First-principles data

[SCAN+rVV10] Sc4Y4As4BiSb3 (R3m) (remark: doubtful: it includes the strain energy of another functional's geometry): E_mix (ref. ScYAsSb and ScYAsBi, both R3m) = 0.859 meV/atom